Simulation summary

excess carbon atom in a-Ta$_{50}$Si$_{20}$N$_{30}$, ground-state site, average across supercells; DFT (r2SCAN) (remark: a most stable site has a host atom moved to another place, and a lower one may have been missed; a learned potential made the glass); distance from C to the nearest host atom: 2.11 Å; number of nearest neighbors of C: 6